compound	space group	method	mean atomic volume [Å³ per atom]
Pd-Au-In compound PdAuIn	Imma	DFT (PBEsol)	20